Calculated properties

At the HSE06 level, Ba$_5$Nb$_3$O$_{12}$F in P6$_3$/m shows a computed least direct gap of 6.14 eV.